DFT results

Calculations on random vacancies on the Al sublattice of Os2Al3 [I4/mmm] (6.0 per 100 lattice sites, or 10% of the Al sites) with DFT (PBEsol) yield a closest Os···Os contact of 2.39 Å, a smallest separation between any osmium atom and its nearest aluminum neighbour of 2.45 Å and a closest Al···Al contact of 2.55 Å.